Calculated properties

r2SCAN run on monoclinic SnAl6In2Sb7 in C2, monoclinic, close pair finished: shortest distance between the two Sn atoms = 4.229 Å